Computed values

r2SCAN gives a V_Ti^0 center (site 2 of 2) in Pd12Ti3Y (P4/mmm) (32-atom supercell, elemental reference states) a defect formation energy of 3.88 eV.